1. Na2MgO2 (P21/c): r²SCAN electric field gradient Vzz at Mg 1.90 ×10²¹ V/m², quadrupole asymmetry parameter for magnesium 0.68, Mg quadrupolar coupling constant CQ (absolute value) 9.14 MHz, highest zero-field quadrupole resonance frequency of the Mg nuclei 2.55 MHz
2. Nb4SiC2S (P-6m2, #187): r²SCAN interband contribution to ε2 at 3 eV 12, interband contribution to ε2 at 5 eV 9.8
3. ZrAlSi (zirconium aluminum silicide) (Cmcm, #63): r²SCAN Zr 4d projected DOS at the Fermi level (states/eV per Zr atom) 0.88, Al 3p projected DOS at the Fermi level (states/eV per Al atom) 0.15, Si 3p projected DOS at the Fermi level (states/eV per Si atom) 0.14
4. U3CrSb5 (P63/mcm): r²SCAN electric field gradient Vzz at Cr -0.89 ×10²¹ V/m², quadrupole asymmetry parameter for chromium 0.00, Cr quadrupolar coupling constant CQ (absolute value) 3.21 MHz, highest zero-field quadrupole resonance frequency of the Cr nuclei 1.61 MHz
5. C6H10O2S (Pnma, #62): r2SCAN+rVV10 electron effective mass for density of states calculations 2.9 m0, effective density of states at the conduction band edge at 300 K 1.3e+20 per cm³, gap to the next-higher conduction band 0.16 eV, hole eff. mass 7.2 m0, hole density-of-states effective mass 9.4 m0, valence-band effective DOS at 300 K 7.2e+20 per cm³
6. PrRu4B4 (praseodymium ruthenium boride) (I41/acd, #142): r²SCAN reflectivity (450 nm) 53 %, reflectivity (550 nm) 56 %, reflectivity (633 nm) 57 %, reflectivity (650 nm) 57 %
7. Fe3Ni3P2 (iron nickel phosphide) (C2, #5): r²SCAN average net Bader charge per Fe atom 0.43 e, average net Bader charge per Ni atom 0.03 e, average net Bader charge per P atom -0.69 e
8. V3SiC (Cmcm, #63): r²SCAN enthalpy of formation -0.6 eV atom⁻¹
9. Sr2HoTaO6 (strontium holmium tantalum oxide) (P21/c, #14): r²SCAN bulk modulus B0 153 GPa
10. CuNiGeS4 (Imma, #74): r²SCAN DOS at EF 0.26 per eV per atom
11. K3Tb3ThSe8 (R-3m): r2SCAN+rVV10 shifted to the HSE06 gap refractive index in the long-wavelength limit 2.29, high-frequency dielectric constant 5.24, n(589 nm) 2.45, birefringence Δn at long wavelengths 0.168, birefringence Δn at 589 nm 0.231, Abbe no. 10
12. EuAl2Ge2 (europium aluminum germanide) (P-3m1, #164): r²SCAN bulk resistivity times mean free path along the axis where the product is largest 86.5 ×10⁻¹⁶ Ω m², degree of transport spin polarisation 52 %
13. HoMn12 (I-4m2): r²SCAN (remark: metallic, and in good metals electrons carry most of the heat) Pugh's ratio B/G 1.09, longitudinal sound velocity vL 4.75 km/s, S-wave velocity VS 3.05 km/s, average sound velocity 3.35 km/s, Debye temperature TD 397 K, lower limit of lattice thermal conductivity 0.96 W/(m K)
14. intermetallic Ba2La3Sn4 (P21/c, #14): r²SCAN occupation n_5s per Sn atom 1.5, DOS-weighted average of E − EF over occupied Sn 5s states -7.00 eV, occupation n_5p per Sn atom 3.3, DOS-weighted average of E − EF over occupied Sn 5p states -1.64 eV
15. Ba2PaPuO6 (barium protactinium plutonium oxide) (P21/c, #14): r2SCAN shifted to the HSE06 gap absorption threshold for vertical transitions at α = 1 μm⁻¹ 2.83 eV, computed absorption onset relative to the band gap 0.08 eV, absorption threshold for vertical transitions at α = 10 μm⁻¹ 3.51 eV, direct optical absorption coefficient α at λ = 589 nm 0.00 per μm, maximum theoretical PV efficiency for a 0.5-micrometer-thick absorber (direct absorption only) 5.6 %
16. ZnIn2Ga (R3m): r²SCAN σ_abs/V for a small spherical nanoparticle in water at λ = 400–700 nm 5.4 μm²/μm³, σ_abs/V for a small spherical nanoparticle in water at λ = 700–1350 nm 2.0 μm²/μm³
17. CrPSe4 (P-1, #2): r2SCAN+rVV10 Pugh's ratio B/G 1.68, longitudinal sound velocity vL 2.81 km/s, S-wave velocity VS 1.62 km/s, average sound velocity 1.80 km/s, Debye temperature TD 183 K, lower limit of lattice thermal conductivity 0.39 W/(m K)
18. Al5C3N (P63/mmc, #194): r²SCAN elastic constant C11 350 GPa, elastic constant C12 129 GPa, elastic constant C13 80.5 GPa, elastic constant C33 344 GPa, elastic constant C44 131 GPa
19. Cd6RhO8 (Fm-3m): r²SCAN average net Bader charge per Cd atom 1.27 e, average net Bader charge per Rh atom 1.57 e, average net Bader charge per O atom -1.15 e
20. intermetallic NaEuGa4 (P-6m2, #187): r²SCAN avg. Bader vol. (Na) 8.5 Å^3, avg. Bader vol. (Eu) 20.1 Å^3, avg. Bader vol. (Ga) 24.0 Å^3
21. intermetallic LaTaRu (P4/nmm, #129): r²SCAN electric field gradient Vzz at La 0.37 ×10²¹ V/m², quadrupole asymmetry parameter for lanthanum 0.00, La quadrupolar coupling constant CQ (absolute value) 1.84 MHz, highest zero-field quadrupole resonance frequency of the La nuclei 0.395 MHz, electric field gradient Vzz at Ta 19.6 ×10²¹ V/m², quadrupole asymmetry parameter for tantalum 0.00
22. intermetallic La2YCoBi (P4/mmm, #123): r2SCAN+rVV10 enthalpy of formation -0.5 eV atom⁻¹
23. intermetallic YRh2Al5 (Immm, #71): r²SCAN reflectivity (450 nm) 55 %, reflectivity (550 nm) 57 %, reflectivity (633 nm) 56 %, reflectivity (650 nm) 57 %
24. Nd3B2N4 (Immm, #71): r²SCAN occupation n_5d per Nd atom 1.6, DOS-weighted average of E − EF over occupied Nd 5d states -3.52 eV, occupation n_2p per B atom 1.6, DOS-weighted average of E − EF over occupied B 2p states -4.70 eV, occupation n_2p per N atom 4.0, DOS-weighted average of E − EF over occupied N 2p states -3.77 eV
25. Sn4TeS3 (Pm, #6): r2SCAN+rVV10 bulk modulus B0 31 GPa
26. Ac3I2O10 (I4/mmm, #139): r²SCAN computed Eg 0.0 eV
27. intermetallic Y3RuRh (P21/c, #14): r²SCAN average net Bader charge per Y atom 1.44 e, average net Bader charge per Ru atom -2.15 e, average net Bader charge per Rh atom -2.16 e
28. Tl2P2S6 (Immm, #71): r²SCAN elastic constant C44 10.4 GPa, elastic constant C55 7.8 GPa, elastic constant C66 6.1 GPa
29. Tl2ThPuSe4 (thallium thorium plutonium selenide) (P2/m, #10): r2SCAN+rVV10 closest Th–Se contact distance 2.91 Å, closest Pu–Se contact distance 2.98 Å, closest Tl–Se contact distance 3.28 Å
30. C12H11FeNO5S (P-1, #2): r2SCAN+rVV10 shifted to the HSE06 gap absorption threshold for vertical transitions at α = 1 μm⁻¹ 3.93 eV, computed absorption onset relative to the band gap 0.02 eV, absorption threshold for vertical transitions at α = 10 μm⁻¹ 4.07 eV, direct optical absorption coefficient α at λ = 589 nm 0.00 per μm, maximum theoretical PV efficiency for a 0.5-micrometer-thick absorber (direct absorption only) 0.1 %
31. intermetallic Mg3AgBi (P21/m, #11): r²SCAN bulk resistivity times mean free path along the axis where the product is largest 25.4 ×10⁻¹⁶ Ω m²
32. Mg7Bi (P-6m2): r²SCAN σ_abs/V for a small spherical nanoparticle in water at λ = 400–700 nm 7.3 μm²/μm³, σ_abs/V for a small spherical nanoparticle in water at λ = 700–1350 nm 2.1 μm²/μm³